Computed values

Ac2Sc2Si2C [I4/mmm] by r²SCAN → closest Sc–C contact distance 2.27 Å, closest Ac–C contact distance 2.72 Å, closest Sc–Si contact distance 3.00 Å
Sr8NiIn2 [C2/m] by r²SCAN → formation energy from the elements -0.16 eV per atom